DFT results

Within PBE, Li4RuIrO6 [C2] is found to have a mean distance from the Li site to its 6 nearest neighbours of 2.128 Å. Within PBE, CuLi2TeS3I [Cm, monoclinic] is found to have a mean distance from the Li site to its 6 nearest neighbours of 2.806 Å.